* HfO8W2 (P-3m1), 2D form, 1 monolayer: rVV10 CBM depth below vacuum 5.24 eV